formula, space group, system, method, energy of substitution [eV]
potassium trichlorocadmate (KCdCl3), Imma, "Ga at the Cd position, sublattice concentration 1/6", HSE06, 1.4